DFT results

DFT-PBEsol predicts that monoclinic NbTaYLaO8 (P2) (+1.5% (001) biaxial strain, out-of-plane dimension fixed) has a mean electron effective mass of 2.70 electron masses.

PBE+D3(BJ) gives black arsenic a lowest optical phonon at the zone centre (negative if imaginary) of -26.02 cm⁻¹.

DFT-PBE predicts that tetragonal GaInP2 (P-4m2) (same cell size and shape as InGaAs2) has a mean distance to the nearest neighbour of 2.555 Å and a mean distance from the P site to its 4 nearest neighbours of 2.587 Å.

WC gives tetragonal tungsten disilicide (-1.5% uniaxial strain parallel to [100]) a density of states within about 0.2 eV of the Fermi level of 0.095 states/eV per atom, an energy relative to the unstrained cell of 3.826 meV/atom and a uniaxial stress, positive in tension of -5.979 GPa.

DFT-PBE gives cubic perovskite yttrium orthoaluminate a hole mass (harmonic mean over directions) of 0.740 m_e.

PET-OMat-S (machine-learned potential) gives orthorhombic WNiSi4 (F222) a formation energy of 0.0 eV per atom.

DFT (LDA) gives rhombohedral Hg2AsI (R3m) a density of states within about 0.2 eV of the Fermi level of 0.101 states/eV per atom.

DFT (r2SCAN) predicts that monoclinic CrPtCa3O6 (C2/c) has a largest spin moment on one atom of 3.630 μB.

DFT-PBEsol predicts that rhombohedral AlCuLi2As2 (R3m) (5 GPa) has a lattice constant a of 4.029 Å, a lattice constant c of 19.82 Å, a density of 4.545 g/cm³, a mean distance to the nearest neighbour of 2.391 Å, a shortest distance from Li to its first shell of neighbours of 2.309 Å and a longest distance from Li to its first shell of neighbours of 2.910 Å.

PET-OMat-S (machine-learned potential) gives tetragonal NbTaCl8 (P422) a lowest optical phonon at the zone centre (negative if imaginary) of -125.1 cm⁻¹.

PET-OMat-S (machine-learned potential) gives Ge2Sc2Te5 (Cm) a lowest optical phonon at the zone centre (negative if imaginary) of -36.72 cm⁻¹.

PBE+D3(BJ) predicts that trigonal HfZrO4 (HZO) (P-3m1) has a lattice constant a of 3.246 Å, a lattice constant c of 18.42 Å, a density of 6.591 g/cm³, a mean distance to the nearest neighbour of 2.108 Å, a shortest distance from Zr to its first shell of neighbours of 2.112 Å and a longest distance from Zr to its first shell of neighbours of 2.113 Å.

CHGNet 0.3.0 (machine-learned potential) gives LuNi4Sn (F-43m) (+0.5% biaxial strain in the (001) plane) an energy relative to the unstrained cell of 0.177 meV/atom and a mean in-plane stress, positive in tension of 0.408 GPa.

DFT-PBE predicts that LaScO3 (P3m1) has a lattice constant a of 3.711 Å, a lattice constant c of 5.945 Å, a density of 5.431 g/cm³, a mean distance to the nearest neighbour of 2.197 Å and a shortest distance from Sc to another atom of 1.998 Å. Measurements on LaScO3 (perovskite, Pnma) find a density of 5.786 g/cm³ (from unit-cell volume).

revTPSS predicts that tetragonal NbHfSr2O6 (P4/mmm) has a density of states within about 0.2 eV of the Fermi level of 0.272 states/eV per atom.

DFT (r2SCAN) gives monoclinic Zn3CdMg2O6 (Cm) (-2.25% uniaxial strain parallel to [001]) (remark: doubtful: two programs disagree under PBEsol) a hole mass (harmonic mean over directions) of 0.915 m_e.

MACE-MPA-0 (machine-learned potential) gives cubic CuKO (F-43m) an elastic constant C11 of 107.5 GPa, an elastic constant C12 of 14.16 GPa and an elastic constant C44 of -732.0 GPa.

DFT (LDA) gives rutile SnO2 (P42/mnm) (started as Imma) a calculated band gap of 0.6 eV. Experiment gives SnO2 (P42/mnm) a band gap of 3.6 eV (tetragonal).

DFT-PBE gives Rh2AgCu3 (Pm) a formation energy of 0.1 eV per atom.

DFT (LDA) predicts that trigonal ZnMg2O3 (P3m1) (P3m1 chemical order, 17% hetero-pairs) has an energy relative to the P3m1 order with 33% unlike pairs of 2.730 meV/atom.

DFT-PBE predicts that monoclinic SnZrPb2Se6 (Cm) (remark: doubtful: it relaxed to a cell whose proportions differ from the given one's by over 8%) has a volume of 35 Å³ per atom.

LAK gives tetragonal AlSc2YN4 (I-4m2) a calculated smallest direct gap of 1.036 eV.

DFT-PBE gives tetragonal Al2Ga (I4/mmm) (+0.8% uniaxial strain parallel to [100]) a calculated band gap of 0.0 eV.

WC predicts that tetragonal Cu2CdMgO4 (P4mm) has a density of states within about 0.2 eV of the Fermi level of 0.273 states/eV per atom.